ZrO2 in Pca21, polar orthorhombic structure, axes b < c < a, in shear on (001) along [100], other stresses relaxed / DFT (r2SCAN) / ε⊥ (normal to the slip plane) at shear strain γ = 1.4%: 0.0 % / ε⊥ (normal to the slip plane) at shear strain γ = 3.5%: 0.1 % / ε⊥ (normal to the slip plane) at shear strain γ = 5.2%: 0.2 % / ε⊥ (normal to the slip plane) at shear strain γ = 6.1%: 0.2 % / ε⊥ (normal to the slip plane) at shear strain γ = 6.5%: 0.3 % / ε⊥ (normal to the slip plane) at shear strain γ = 7%: 0.3 %